Computed values

Calculations on W6Cr7 (R-3m) with PET-OMat-S (machine-learned potential) yield a ΔH_f of 0.07 eV atom⁻¹.

Calculations on GeTe3S (Cm) with LDA yield a density of states within about 0.2 eV of the Fermi energy of 0.295 states/eV per atom.